[PET-MAD-S 1.6 (machine-learned potential)] Sc4RhPt2Zn (space group R-3m, rhombohedral): lowest zone-centre optic mode frequency (negative when imaginary) = 61.70 1/cm
[optB88-vdW] Sn2GeS3Se3 (space group P3m1), neutral Ge-on-Sn antisite (site 2 of 2), 36-atom cell: computed E_LUMO − E_HOMO = 0.158 eV
[HSE06] Lu4Te2SeS (space group P2/m, monoclinic): computed VBM–CBM gap = 0.00 eV
[HSE06] Cr3GaN (space group R-3m, rhombohedral): density of states within about 0.4 eV of the Fermi energy = 0.589 states/eV per atom
[MACE-MPA-0 (machine-learned potential)] VMoSn3Te10 (space group Cm) (remark: doubtful: the cell and its end members may not have kept one structure): ΔE_mix vs. C2/m V2Sn3Te10 and C2/m Mo2Sn3Te10 = 0.236 meV/atom
[r2SCAN] Ti4NbRu5 (space group P4/mmm): average volume per atom = 14.7 Å³ per atom
[PBEsol] Cu4In3Sn3BiSb (space group Pm): computed VBM–CBM gap = 0.00 eV
[SCC-DFTB (tight binding)] Ag4Si (space group P-42_1c, tetragonal): density of states within about 0.2 eV of the Fermi energy = 0.151 states/eV per atom
[PBEsol] ThCoSb (space group F-43m, cubic), substitutional Rh on the Co site, on 1 of 8 sublattice sites: energy of substitution = -0.83 eV
[HSE06] Ir4Rh (space group C2/m, monoclinic), substitutional Ag on the Rh site, on 1 of 6 sublattice sites (remark: doubtful: it includes the strain energy of another functional's geometry): energy of substitution = 1.80 eV
[r²SCAN+rVV10] Ni (space group Fm-3m), Cr substituting for Ni, 1 in 27: energy of substitution = 0.31 eV
[PBEsol] Li2In4Bi2Se3S (space group C2, monoclinic): ΔHf = -0.49 eV/atom